DFT results

Formula  Symmetry  System  Theory  Remark  Result
NiGaAlO₄  P4₁22, #91  -  Boltzmann equation in r²SCAN+U+rVV10  without scattering by spins  minimum over directions of the lattice thermal conductivity κl at room temperature from Boltzmann transport using r2SCAN with a Hubbard U correction 40.02 W/(m·K); ratio of κph along the most conductive direction to that along the least conductive (300 K, Boltzmann equation, r²SCAN+U) 1.04; average lattice thermal conductivity at room temperature (dispersion-corrected r2SCAN+U) 40.6 W/(m·K)
MnV₅Cl₁₂  C2/m, #12  -  Boltzmann equation in r²SCAN+U+rVV10  without scattering by spins  minimum over directions of the lattice thermal conductivity κl at room temperature from Boltzmann transport using r2SCAN with a Hubbard U correction 1.04 W/(m·K); ratio of κph along the most conductive direction to that along the least conductive (300 K, Boltzmann equation, r²SCAN+U) 11.68; average lattice thermal conductivity at room temperature (dispersion-corrected r2SCAN+U) 7.8 W/(m·K)
Mg₃VO₄  Pm3̄m, #221  temperature: 300  Boltzmann equation in r²SCAN+U  without scattering by spins  minimum over directions of the lattice thermal conductivity κl at room temperature from Boltzmann transport using r2SCAN with a Hubbard U correction 44.59 W/(m·K); ratio of κph along the most conductive direction to that along the least conductive (300 K, Boltzmann equation, r²SCAN+U) 1.00
MgNiO2  P4/mmm  temperature: 300  Boltzmann equation in r²SCAN+U  without scattering by spins  minimum over directions of the lattice thermal conductivity κl at room temperature from Boltzmann transport using r2SCAN with a Hubbard U correction 42.74 W/(m·K)
AlMoF₆  P2₁/c, #14  -  Boltzmann equation in r²SCAN+U+rVV10  without scattering by spins  minimum over directions of the lattice thermal conductivity κl at room temperature from Boltzmann transport using r2SCAN with a Hubbard U correction 7.65 W/(m·K); ratio of κph along the most conductive direction to that along the least conductive (300 K, Boltzmann equation, r²SCAN+U) 1.18; average lattice thermal conductivity at room temperature (dispersion-corrected r2SCAN+U) 8.1 W/(m·K)